First-principles data

crystal, space group, system, functional, result
ordered Mg0.2Cd0.8S, I-4, -, HSE06, computed widest gap near the Fermi level 2.567 eV; computed gap between filled and empty levels 2.567 eV
Ba2AuSi, R3m, "neutral Au vacancy defect, cell size N_atoms = 28", r²SCAN, mean outward shift of the defect site's first shell of neighbours 0.147 Å; largest shift of a host atom 0.156 Å
ordered HfSe0.5Te1.5, P-3m1, -, MACE-MPA-0+D3(BJ) (machine-learned potential), bulk modulus 28 GPa
(010)-oriented ordered Rb0.6Li0.4I surface, Immm, 6.1 Å slab, r2SCAN+D3(BJ)-ATM, computed band gap 4.26 eV